BiTeSe4 (space group P2/m), isolated sheet, 2 monolayers / HSE06+D3(BJ) / workfunction 5.93 eV
(100) Mo4Sc3 surface (space group I4/mmm), film thickness 4.8 Å / MACE-MPA-0 (machine-learned potential) / surface energy per unit area 1.99 J m-2